We ran r2SCAN on PtInSi in P4/nmm and found that its bare Drude plasma energy is 6.41 eV, its smallest eigenvalue of the unscreened plasma frequency tensor is 5.25 eV, its lowest bulk plasmon energy is 16.05 eV, its plasmonic FOM (−Re ε/Im ε) at 633 nm is 0.37, its percentage of solar radiation absorbed by an opaque slab is 35 % and its T_vis of a 10 nm film is 38 %.